| Compound | Symmetry | Functional | ΔHf [eV atom⁻¹] |
|---|---|---|---|
| hexagonal Cs2Ni2I3Br3 | P6_3/mmc, #194 | r²SCAN+rVV10 | -1.1 |